Calculated properties

Formula	Method	Average volume per atom [Å³/atom]
CuAu-type In0.5Ga0.5As	RPBE+D3	26.3